First-principles data

[HISS] MgYSn2 (P4/mmm), +0.75% shear strain between [001] and [110]: computed bandgap = 0.0 eV
[HSE06] InGa₂AlAs₄ (I4̄2m): cell volume per atom = 24 Å^3/atom
[r2SCAN] CsAuF6 (R-3), -2% biaxial strain in the (10-10) plane: strain-induced change in total energy = 1.612 meV/atom, half-trace of the in-plane stress tensor (compression negative) = -0.757 GPa
[GAM] ScIr₃C (Pm3̄m): electronic DOS in a window of about ±0.2 eV centered on the Fermi energy = 0.390 states/eV per atom
[CHGNet 0.3.0 (machine-learned potential)] ZnSiPSb (Cc), biaxial ε_∥ = +0.75%, (001) plane: cell volume per atom = 24 Å^3/atom
[r2SCAN] Bi2O2Se (I4/mmm), +3.6% shear strain between [100] and [001]: strain-induced change in total energy = 0.764 meV/atom, τ_shear = 0.405 GPa
[r2SCAN+D3(BJ)] Sr₂GeSiN₄ (I4̄): cell volume per atom = 14 Å^3/atom
[DD-RSH-CAM] rock-salt CaO (Fm3̄m), biaxial ε_∥ = +0.8%, (111) plane: computed smallest valence-to-conduction band gap at the same k-point = 7.585 eV [experimental value: unstrained CaO (NaCl structure, Fm-3m): smallest direct gap 6.88 eV (2 K, at X)]
[r2SCAN] Cd₃Al₃Sb₃S₂O (Cm): highest phonon frequency at q = 0 for the cell used in the calculation = 652.6 cm⁻¹, ΔE_mix vs. R3m CdAlSbS and R3m CdAlSbO = 4.021 meV/atom
[MACE-MPA-0 (machine-learned potential)] ZrCoAl5 (P4/mmm): bulk modulus B_0 = 129 GPa
[PET-MAD-S 1.6 (machine-learned potential)] BiTeF (P6₃mc), biaxial ε_∥ = +2%, (0001) plane (remark: without LO-TO splitting): highest Γ-point phonon frequency = 204 cm⁻¹
[PET-OMat-S (machine-learned potential)] Rb₄Au₂HCl (P2/m): bulk modulus B_0 = 10 GPa